Computed values

methylated amorphous SiO₂ with 2.8 × 10¹⁴ Si-CH₃/cm² and 1.4 × 10¹⁴ OH/cm² (SiOCH model), reaction Ru(tmm)(CO)3 → Ru(tmm)(CO)2* + CO (Ru(tmm)(CO)3 = tricarbonyl(trimethylenemethane)ruthenium) at a full inhibitor layer of butyl(dimethylamino)dimethylsilane (bound by SiMe2(nBu)(NMe2) + H* → SiC6H15* + C2H7N; 0.7 per nm²), 1.45 nm² supercell, gas pressure 10 Pa; transition-state theory on HSE06-D3(BJ)//r2SCAN+rVV10 (remark: not checked against measurements; one patch of a glass that a learned potential made; the slab may have a lower form; with estimated vibrations); Arrhenius activation energy of desorption of the gaseous product (250 °C) 0.20 eV; log10 of the rate constant of desorption of the gaseous product in s⁻¹ (250 °C) 12.1